Calculated properties

Task: estimate the LDA result for Y4Si3GeO14 [P21] (remark: doubtful: it includes the strain energy of another functional's geometry).
Answer: mixing enthalpy with respect to P43212 Y2Ge2O7 and P43212 Y2Si2O7 3.015 meV atom⁻¹